DFT results

MgPb4S4Se [No. 8] | PBEsol | average of the 6 shortest interatomic distances from the Mg site: 2.715 Å
Sn2Mg2S3Se [No. 6] | PBEsol | average of the 6 shortest interatomic distances from the Mg site: 2.673 Å